When Al2BAs3 (010) (space group No. 44) (11.4 Å thick film) is calculated with DFT-LDA, the ionization energy is 4.6 eV.